Computed values

amorphous InGaZnO$_4$ with a low mass density of 5.53 g cm⁻³, Zn atom (with a share of the trapped electrons; neighbours O at 1.91 and 2.03 Å; nearest metal Ga at 2.50 Å; 1.75 Å from the defect) at an O vacancy (charge 0; the missing O was bonded to 1 Ga and 3 Zn; nearest metals Zn at 1.7 Å, Ga at 1.8 Å, Zn at 2.2 Å, Zn at 3.3 Å and Zn at 3.5 Å) / DFT-r2SCAN (remark: such values missed their lab check; a learned potential made the glass) / ⁶⁷Zn quadrupole coupling constant (C_Q) 38.0 MHz / electric-field-gradient (EFG) asymmetry η 0.61